{"formula": "Ac4SiGeI4", "sg": "P2/m", "xc": "rev-vdW-DF2", "remark": "doubtful", "hole mass (harmonic mean over directions) [m_e]": 0.408}